First-principles data

1. Mo2SSe2Te [P3m1], neutral Mo vacancy defect (next to 3 Se and 3 Te), (0001) biaxial strain ε = +1.6%, 24-atom cell, relative to the pure elements: PBE+D3(BJ) defect formation enthalpy ΔHf 3.81 eV
2. GaAl3As4 [Amm2], neutral As vacancy (next to 4 Al), 32-atom cell: DFT-PBE theoretical largest eigenvalue gap in the neighborhood of the Fermi level 0.490 eV, theoretical HOMO-LUMO gap 0.000 eV; vs experimental value: undoped Ga0.25Al0.75As (alloy, F-43m): band gap 2.0 eV (300 K, indirect, Schottky barrier photoresponse)
3. MgCdIn4S8 [F-43m]: DFT-r2SCAN unit-cell parameter a 10.86 Å, theoretical density 4.418 g/cc, average nearest-neighbor distance 2.541 Å, mean bond length at the In site for 6-fold coordination 2.629 Å
4. Cu2SrSb2 [Cmme], substitutional Pb impurity at the Sb site (5-fold site), substitution level 1/12: DFT-r2SCAN unit-cell parameter a 6.461 Å, cell parameter along the b axis 6.505 Å, c 10.72 Å, mean distance between the dopant and its 5 nearest neighbours 2.731 Å, ΔV_atom/V_atom 0.455 %